Simulation summary

Pt$_3$Se$_4$ (space group No. 166), chlorine-for-selenium substitution (site 2 of 2), substituted fraction x = 1/16 by r²SCAN+rVV10 -> unit-cell parameter a 3.735 Å, length of lattice vector c 34.84 Å, mean dopant-site bond length (CN = 3) 2.506 Å, ΔV$_{atom}$/V$_{atom}$ 0.261 %
ScLa$_4$Mg$_3$ (space group No. 123) by r²SCAN -> electronic DOS in a window of about ±0.2 eV centered on the Fermi energy 1.119 states/eV per atom